ordered In₀.₁₂₅Al₀.₈₇₅N (Cm), Hf substitutional on In, ordered phase of the alloy by DFT-r2SCAN (remark: this charge state isn't settled) → nearest-neighbour Hf–N distance, charge state 0 2.02 Å, Δr(Hf) from the lattice site, q = 0 0.10 Å